Simulation summary

According to HSE06, I substituting for Se in rock-salt SnSe [Fm-3m] (1 in 16) has a calculated electronic gap between occupied and empty levels of 0.000 eV.
According to B1WC, LaLuW3O12 [Cc] has an onset of the high-absorption region (α ≥ 10/μm) of 5.367 eV, a power reflection coefficient at 589 nm of 12.18 %, a RI at 589 nm of 2.072, an Im(ñ) at 589 nm of 0.000, a RI at 193 nm of 2.689 and an Im(ñ) at 193 nm of 1.036.
At the HSE06+D3(BJ) level, a two-dimensional structure of Nb₂S₆Se₄Sn₃ [Cm, No. 8] (number of layers: 1) shows a calculated band gap Eg of 0.4 eV.
According to TASK, Te substituting for Se (site 2 of 5) in a sheet of W2Mo3Se10 (1 in 20) (remark: doubtful) has an ionisation energy of 5.2 eV.
At the r²SCAN level, the (112̄0) AlNTaTi surface [P6̄m2, No. 187] (6.0 Å thick film) shows a vacuum work function of 3.6 eV.
According to r²SCAN+rVV10, Nb₂PdTe₆ [C2/m, No. 12] has an average volume per atom of 27 A^3/atom.
According to rev-vdW-DF2, InIr₄Y₅ [P4/mmm, No. 123] (remark: doubtful) has a density of electronic states g(E) within roughly 0.2 eV on either side of the Fermi level of 0.468 states/eV per atom.
According to BEEF-vdW, the (001) Ba₂Li₃N₄Ta surface [C2/c, No. 15] (14.4 Å thick film) has an ionisation energy of 3.3 eV.